Simulation summary

formula  space group  case  method  remark  result
rutile O2Sn  -  Re substituting for Sn, net spin 0 μB at charge +3 and 1 μB at charge +2  HSE06 + one-dimensional multiphonon theory  other routes probably dominate; such values missed their lab check badly, and real capture can be far faster  direct nonradiative multiphonon electron capture cross section at room temperature, initial charge state +3 4.2e-20 cm²; direct nonradiative multiphonon electron capture cross section at T = 150 K, initial charge state +3 7.7e-21 cm²; direct nonradiative multiphonon electron capture cross section at T = 450 K, initial charge state +3 2.8e-19 cm²; electron trapping coefficient at room temperature via direct multiphonon emission, trap charge state +3 prior to capture 1e-12 cm³/s; thermal activation energy of σ_n near 300 K, electron capture at q = +3 0.10 eV
reactant complex of the gas-phase abstraction Al(CH3CH(CH3)O)(CH3)2 + NH2 → Al(CH3C(CH3)O)(CH3)2 + NH3  -  doublet  PBE0-D3(BJ)//ωB97X-D3(BJ)  not checked against measurements  enthalpy relative to the separated reactants at 298 K -121.5 kJ mol⁻¹
diamond cubic Si  Fd-3m  Au on Si's site next to Bi on Si's site, net spin 3 μB at charge +1 and 2 μB at charge 0, in a metastable form at charge 0  HSE06 hybrid DFT  the spin is unsure  mass-weighted lattice relaxation ΔQ between the +1 and 0 charge states 2.04 amu^½ Å; maximum atomic displacement between charge states +1 and 0 0.09 Å
the reaction HCOOH* → COOH* + H* on Rh(211) precovered with 1.7 acac per nm²  -  1.78 nm² cell, acac: acetylacetonate  optB88-vdW//rev-vdW-DF2  the same calculation in rev-vdW-DF2 missed its lab check on clean surfaces' barriers; no saddle, as the path falls straight to the products  activation energy along the proposed path, from the adsorbed reactant 0.30 eV; highest energy on the proposed pathway, referenced to products adsorbed on separate slabs 1.16 eV
amorphous phase of In-Ga-Zn-O with 1:3:2 cation stoichiometry  -  Ga atom (with a share of the trapped electrons; neighbours O at 1.86, 1.90, 1.91 and 2.10 Å; nearest metal In at 2.74 Å; 1.76 Å from the defect) at an O vacancy (charge 0; the missing O was bonded to 1 In and 2 Ga; nearest metals Ga at 1.8 Å, In at 1.8 Å, Ga at 2.8 Å, Ga at 3.3 Å and Zn at 3.3 Å)  r2SCAN meta-GGA  a learned potential made the glass  change in atomic-sphere s occupancy Δn_s (same atom, with the defect minus without) 0.05
β-Si3N4(0001) surface with 6.0 NH2/nm² and 6.0 NH/nm²  -  reaction N-H* + Pt(MeCp)Me3 → N-Pt(MeCp)Me2* + CH4 (first ligand exchange), 1.50 nm² cell  r2SCAN+rVV10  not checked against measurements  reactant E_ad (negative for exothermic adsorption) -0.66 eV; reaction energy with reactants and products at infinite separation 0.24 eV; overall reaction energy at the most favourable site found (isolated reactants → isolated products) -0.01 eV; reaction energy from isolated reactants to adsorbed products (before desorption) 0.20 eV; E_des of the gas-phase product 0.04 eV
amorphous In-Zn oxide (In:Zn = 1:1)  -  Zn atom (bonded to 4 O; 3.05 Å from the defect) at an O vacancy holding one H (charge +1; as H on metal; the missing O was bonded to 2 In and 2 Zn; nearest metals Zn at 1.9 Å, In at 2.1 Å, In at 2.2 Å, Zn at 2.3 Å and Zn at 3.0 Å)  LAK on r2SCAN geometries  such values missed their lab check; a learned potential made the glass  ⁶⁷Zn quadrupolar coupling constant C_Q 28.4 MHz
bare RuO2(110)  -  ordered monolayer of the thiol C4H10S (R-SH → RS* + H*, R = butyl, H* on a surface anion)  optB88-vdW on rev-vdW-DF2 geometries  this kind of calculation missed its lab check; r2SCAN+rVV10's magnetism here may be an artefact; at one density or more, without spin, though the layer may be magnetic  molecular areal density of lowest energy per molecule (candidates 2.55, 3.4 and 5.1) 2.55 molecules/nm²
surface reaction CHCHCHCHCHCH_ads → CHCHCHCHCCH_ads + H_ads on single-crystal W(110)  -  -  harmonic transition-state theory on rev-vdW-DF2  this method missed its lab check on barriers  log10 k_fwd (s⁻¹) at 200 °C 12.2; log10 k_fwd (s⁻¹) at 300 °C 12.3; log10 k_fwd (s⁻¹) at 400 °C 12.4; lg(k_rev/s⁻¹) at 300 °C, site-normalised, unit coverages 3.3
Ga vacancy near the Al2O3/In0.5Ga0.5As(001) (As-terminated) interface  -  8.3 Å into the In0.5Ga0.5As from interface 1, the upper As-terminated (001) face of In0.5Ga0.5As against Al2O3, at a site bonded to 4 As  HSE06 hybrid DFT  one site in one model  net spin moment, q = -3 0.00 μ_B; shortest As-As distance across the vacancy in charge state -3 3.44 Å
aqueous conversion of [Ni(CH2N5)2(OH)(H2O)3]⁻ (octahedral, triplet, ligand bound by 2 ring N) to [Ni(CH2N5)2(OH)(H2O)2]⁻ (square pyramidal, triplet, ligand bound by 2 ring N)  -  balanced by liquid water; ligand, in any protonation state: 5-aminotetrazolate  ωB97M-V/SMD//B3LYP-D4 with no outer waters  not checked against measurements; a species may have a lower form  standard Gibbs energy change (ΔG°, 25 °C) 0.4 kJ mol⁻¹
wurtzite GaN  P63mc, no. 186  Li substituting for Ga paired with Fe substituting for Ga, charge +1, spin 3, about Cs symmetry, nucleus: Ga with 4 N at 1.93 to 1.96 Å, 3.2 Å from the atom with the most spin, mean of 2 alike, the lower in isotropic coupling's size of 2 such  HSE06 hybrid DFT  may be spin-contaminated  ⁶⁹Ga nuclear quadrupole coupling eQV_zz/h 15.1 MHz; EFG asymmetry (V_xx − V_yy)/V_zz 0.46; net spin within the atom's Voronoi cell 0.006 electrons; s contribution to the site's PAW-sphere spin magnetisation -0.004 electrons; PAW-sphere p spin population of the atom -0.003 electrons; d-orbital spin population in the atom's PAW sphere 0.013 electrons